Computed values

rVV10 run on ordered W₀.₅Mo₀.₅Se₂ (P-6m2, No. 187) finished: volume = 21 Å³ per atom